Simulation summary

| compound | system | method | remark | F-Si ICOHP (avg.), added F attached to 1 Si [eV] | ⟨ICOBI⟩(F–Si), added F, CN_Si = 1 |
|---|---|---|---|---|---|
| 4H-SiC(0001), with one H on each top Si atom, after replacing 12.2 H per nm² by F | simulation cell with a 0.98 nm² cross-section parallel to the surface | r²SCAN+rVV10 | a rebuilt layer, which a real surface needn't reach; from a provisional projection; on the hexagonally stacked one of this polytype's two terraces | -9.07 | 0.70 |
| rearranged form of amorphous Si3N4 with F and NH, after replacing 5.2 N per nm² by 3 F each | simulation cell with a 1.16 nm² cross-section parallel to the surface | r²SCAN+rVV10 | a rebuilt layer, which a real surface needn't reach; from a provisional projection; one patch of a glass that a learned potential made | -9.00 | 0.67 |
| partially F-substituted Si(100)-(2×1) with one OH and one H per dimer and all OH on the same side of the row, 2.5 OH nm⁻² exchanged for F | simulation cell with a 1.18 nm² cross-section parallel to the surface | r²SCAN+rVV10 | from a provisional projection | -7.95 | 0.65 |
| SiO$_{2}$(101) (α-cristobalite, 4.9 F/nm² termination + 1.2 adsorbed HF/nm²) | simulation cell with a 1.63 nm² cross-section parallel to the surface | r²SCAN+rVV10 | a rebuilt layer, which a real surface needn't reach; from a provisional projection | -9.14 | 0.67 |
| Si0.5Ge0.5(100)-(2×1), with one Cl on each dimer atom, after replacing 6.5 Cl per nm² by F | 1.23 nm² cell | r²SCAN+rVV10 | a rebuilt layer, which a real surface needn't reach; from a provisional projection; one random arrangement of the alloy | -8.28 | 0.66 |